SrPt2GaAl(100) slab [I-4m2, No. 119], 10.5 Å film
functional: MACE-MPA-0 (machine-learned potential)
surface energy σ: 0.95 J/m²

Pd3Au3Ag [P63/m]
functional: PET-OMat-S (machine-learned potential)
lowest zone-center optical phonon frequency (negative if imaginary): 55.25 cm-1